Task: estimate the HSE06 result for Fe_B in cubic boron nitride (charge 0, spin 5/2, about Td symmetry, nucleus: B with 4 N at 1.55 to 1.57 Å, 4.44 Å from the atom with the most spin, mean of 12 alike) (remark: in a test radical the isotropic part was over 25% off the all-electron value).
Answer: A(¹¹B) principal value (smallest in magnitude) -0.33 MHz, intermediate-magnitude principal value of A(¹¹B) -0.37 MHz, largest-magnitude principal value of the ¹¹B hyperfine tensor 0.51 MHz and core-polarization contribution to the ¹¹B isotropic hyperfine coupling constant 0.01 MHz